{"compound": "Al4Se3S3", "space_group": "Cm", "system": "+1% axial strain in the [001] direction", "method": "GW (G₀W₀@r2SCAN)", "theoretical E_gap [eV]": 2.64}